formula & space group & theory & computed E$_{g}$ [eV] \\
\hline
Ag$_{3}$HgVO$_{4}$ & P1 & r2SCAN meta-GGA & 1.57 \\
Sr$_{2}$BiCoO$_{6}$ & P-1 & r2SCAN meta-GGA & 0.84 \\
CsPaS3 & Pm-3m & an optimally tuned hybrid with spin-orbit coupling & 2.08 \\
BaMgGe & Pnma & HSE06 hybrid DFT & 0.38 \\
Rb$_{2}$FeIO$_{6}$ & Fm-3m & r2SCAN+rVV10 & 0.98 \\
CoZr$_{4}$N$_{4}$ & P4/nmm & r2SCAN meta-GGA & 0.00 \\
Ta$_{3}$O$_{7}$F & Cmmm & DD-r2SCANH with spin-orbit coupling & 3.67 \\
Cs$_{2}$KTlBr$_{6}$ & Fm-3m & HSE06 hybrid DFT & 2.60 \\